single Cu adatom on Cu(100) under 3% biaxial tensile strain
functional: transition-state theory on PBEsol with r²SCAN+rVV10's prefactor
remark: not checked against measurements
rate per path of hopping in the easiest direction (25 °C): 7.2 s⁻¹
rate per path of hopping in the easiest direction (100 °C): 1600 s⁻¹
rate per path of hopping in the easiest direction (250 °C): 800000 s⁻¹
rate per path of hopping in the easiest direction (400 °C): 2.5e+07 s⁻¹